Computed values

Task: estimate the MS2 result for the (001) surface of BeAs2 in P21/c (11.0 Å film).
Answer: E_vac − E_VBM 5.27 eV